We ran rev-vdW-DF2 on NiCl2 adsorbed on the Al/Ni termination of NiAl(110) and found that its ZPE change on adsorption is 0.02 eV, its q_ads (Bader) is -1.13 e, its work function shift on adsorption at 1 adsorbate per 0.94 nm² is 0.21 eV and its highest unscaled harmonic adsorbate frequency ω_max is 349 1/cm.